At the r²SCAN level, cleavage along the (110) plane of ZnTe (F-43m) (remark: this method missed its lab check; leaves out plastic flow and lattice trapping) shows a Griffith fracture toughness K_Ic (min. over crack front orientations) of 0.206 MPa m^0.5 and a maximum Griffith mode-I fracture toughness over crack-front directions of 0.222 MPa m^0.5.

According to r²SCAN, cleavage along the (11-20) plane of IrAl<sub>3</sub> (P6<sub>3</sub>/mmc) (structure type: Na<sub>3</sub>As) (remark: this method missed its lab check; leaves out plastic flow and lattice trapping) has a Griffith fracture toughness K_Ic (min. over crack front orientations) of 0.59 MPa m^0.5 and a maximum Griffith mode-I fracture toughness over crack-front directions of 0.76 MPa m^0.5.

According to r²SCAN, cleavage on the (111) plane of Cu3Pt (Pm-3m) (L12 structure) (remark: this method missed its lab check; leaves out plastic flow and lattice trapping) has a Griffith fracture toughness K_Ic (min. over crack front orientations) of 0.78 MPa m^0.5 and a maximum Griffith mode-I fracture toughness over crack-front directions of 0.80 MPa m^0.5.

At the r²SCAN level, cleavage along the (110) plane of NiSi (Pnma) (isotypic with MnP, axes chosen so that b < a < c) (remark: this method missed its lab check; leaves out plastic flow and lattice trapping) shows a Griffith fracture toughness K_Ic (min. over crack front orientations) of 0.94 MPa m^0.5 and a maximum Griffith mode-I fracture toughness over crack-front directions of 1.03 MPa m^0.5.

According to r²SCAN, cleavage on the (001) plane of Mo2C (Pbcn) (ζ-Fe2N-type structure, axes a < c < b) (remark: this method missed its lab check; leaves out plastic flow and lattice trapping) has a Griffith fracture toughness K_Ic (min. over crack front orientations) of 1.68 MPa m^0.5 and a maximum Griffith mode-I fracture toughness over crack-front directions of 1.70 MPa m^0.5.

At the r²SCAN level, cleavage along the (210) plane of Ir (Fm-3m) (remark: this method missed its lab check; leaves out plastic flow and lattice trapping) shows a Griffith fracture toughness K_Ic (min. over crack front orientations) of 1.98 MPa m^0.5 and a maximum Griffith mode-I fracture toughness over crack-front directions of 2.04 MPa m^0.5.